Simulation summary

orthorhombic Sc-Au-Al compound Sc2AuAl3 (Pmm2) by r²SCAN => electric field gradient V_zz at Au 33.8 ×10²¹ V/m², η_Q(Au) 0.21, Au quadrupolar coupling constant C_Q (absolute value) 446 MHz, highest Au NQR frequency 225 MHz
HfNiAuAl (P-3m1), 197Au Mössbauer spectrum by r²SCAN => quadrupole splitting ΔE_Q of Au -0.47 mm/s, electric field gradient V_zz at Au -4.47 ×10²¹ V/m², η_Q(Au) 0.00
tetragonal Ti-Mn-Rh compound TiMn2Rh3 (P4/mmm) by r²SCAN with spin–orbit coupling => m_orb(Mn) for M ∥ c 0.013 μB, orbital moment per Mn atom (M ∥ a) 0.018 μB
monoclinic Sr-Ca-Al compound SrCa2Al2 (C2/m) by r²SCAN => D(E_F) 0.66 per eV per atom
orthorhombic Ti-V-Ir compound TiV2Ir (Ama2), recoil-free γ-ray resonance absorption by iridium-193 by r²SCAN => quadrupole splitting ΔE_Q of Ir 0.42 mm/s, electric field gradient V_zz at Ir 2.72 ×10²¹ V/m², η_Q(Ir) 0.17
tetragonal Ru4Al3B2 (ruthenium aluminum boride) (P4/mmm) by r²SCAN => lowest plasmon frequency 23.48 eV, width of the photon-energy range with hyperbolic dispersion 0.00 eV
hexagonal V2GeC (P63/mmc) by r²SCAN0 => magnetization M 0.00 μB/atom
monoclinic LaMnN2 (lanthanum manganese nitride) (C2) by r²SCAN => d_NN(Mn–N) 1.78 Å, d_NN(La–N) 2.44 Å
orthorhombic Sc-Rh-Pt compound Sc6Rh5Pt (Cmmm) by r²SCAN => electric field gradient V_zz at Pt 1.77 ×10²¹ V/m², η_Q(Pt) 0.22
monoclinic Rb2Mn3O4 (rubidium manganese oxide) (C2/c) by r²SCAN with spin–orbit coupling => MAE/V 0.036 MJ/m³
V2MnAl (Immm) by r²SCAN with spin–orbit coupling => MAE/V 0.34 MJ/m³, magneto-crystalline anisotropy energy E_MCA 0.038 meV per magnetic atom
monoclinic Sr2CaWO6, vacancy on the O sublattice, 4e (0.27, 0.73, 0.45) by HSE (remark: further charges may be stable) => (+1/0) defect level below the bottom of the conduction band 0.50 eV
hexagonal La-Pt-Cu-In compound La3PtCu2In3 (P-62m) by r²SCAN => η_Q(La) 0.17, electric field gradient V_zz at Pt -4.73 ×10²¹ V/m², η_Q(Pt) 0.00
orthorhombic CuCoPu2O8 (copper cobalt plutonium oxide) (Cmmm) by r²SCAN+U shifted to the HSE06 gap => refractive index at 589 nm 2.90
orthorhombic LaCoSi2 (lanthanum cobalt silicide) (Cmcm) by r²SCAN (remark: The state that began with all its spins parallel has lost its moments, and lies 2.5 meV per spin above this order in r2SCAN, which is far less than parallel spins do in the model. So its spins don't follow the model, and none of these values can be relied on) => Curie–Weiss temperature -198 K
tetragonal calcium nickel nitride (P42/mmc) by r²SCAN => calculated band gap 0.00 eV
cubic FeC4PH12Br4 (F-43m) by r²SCAN with spin–orbit coupling => m_orb(Fe) for M ∥ c 0.063 μB, m_orb(Br) for M ∥ c 0.015 μB, orbital moment per Fe atom (M ∥ a) 0.063 μB, orbital moment per Br atom (M ∥ a) 0.015 μB
monoclinic Tl2AgHg2Br8 (thallium silver mercury bromide) (C2/m) by r²SCAN+rVV10 => Hg quadrupolar coupling constant C_Q (absolute value) 460 MHz, highest Hg NQR frequency 231 MHz
LaTi0.375Ga0.625O3 (Pnma), random solid solution by r²SCAN+U => net spin magnetic moment per atom 0.00 μB/atom
monoclinic Mn2FeO4 (manganese iron oxide) (C2/c) by HSE => calculated band gap 2.14 eV
tetragonal BaSrCu2Se2F2 (P4mm), Br atom occupying a Se lattice site, at (0, 0, 0.5) on Wyckoff site 1a, growth optimized to form this defect by r²SCAN with HSE06 band edges => E_f(q = 0, E_F = E_VBM) 3.00 eV
orthorhombic Ti-Nb-Pt compound Ti4Nb4Pt (Fmmm) by r²SCAN => electric field gradient V_zz at Pt -5.07 ×10²¹ V/m², η_Q(Pt) 0.67
Mn3Pt (P-4m2) by r²SCAN with spin–orbit coupling => MAE/V -1.06 MJ/m³, magneto-crystalline anisotropy energy E_MCA -0.13 meV per magnetic atom
TlFe2AuI8 (C2/m), 197Au Mössbauer spectrum by r²SCAN+rVV10 => quadrupole splitting ΔE_Q of Au -1.48 mm/s, electric field gradient V_zz at Au -13.4 ×10²¹ V/m², η_Q(Au) 0.46
SiH (P-3m1), at 300 K by r²SCAN+rVV10 => coherences' conductivity κ_C as a percentage of total lattice thermal conductivity 1
tetragonal YbPdP (ytterbium palladium phosphide) (I41md) by r²SCAN => electric field gradient V_zz at P -1.65 ×10²¹ V/m², η_Q(P) 0.22
a-SiAlLaOxNy (Si:Al:La = 65:27:8, O:N = 47:53) by r²SCAN+U with HSE06's shift (remark: a learned potential made the glass) => calculated Tauc gap 4.868 eV, refractive index at 633 nm 1.874
tetragonal La-Ir-In-Ga compound LaIrIn4Ga (P4/mmm) by r²SCAN => Ir quadrupolar coupling constant C_Q (absolute value) 32.6 MHz, highest Ir NQR frequency 16.3 MHz
SrRuO4 (I41/a), Ru and Sr on each other's sites, charge: 0 by r²SCAN (remark: ends as another defect, in which an exchanged atom lies far from the site that it was given) => defect formation energy E_form of a closely spaced antisite pair 3.16 eV
BaMg2Zn (R3m) by r²SCAN => electric field gradient V_zz at Ba -7.83 ×10²¹ V/m², η_Q(Ba) 0.00, Ba quadrupolar coupling constant C_Q (absolute value) 44.7 MHz, highest Ba NQR frequency 22.3 MHz, electric field gradient V_zz at Zn 4.54 ×10²¹ V/m², η_Q(Zn) 0.00
hexagonal Sr3IrN3 (strontium iridium nitride) (P63/m), recoil-free γ-ray resonance absorption by iridium-193 by r²SCAN => quadrupole splitting ΔE_Q of Ir -0.60 mm/s, electric field gradient V_zz at Ir -3.86 ×10²¹ V/m², η_Q(Ir) 0.04
TiIrAu (Cmcm), 197Au Mössbauer spectrum by r²SCAN => quadrupole splitting ΔE_Q of Au -0.76 mm/s, electric field gradient V_zz at Au -6.74 ×10²¹ V/m², η_Q(Au) 0.61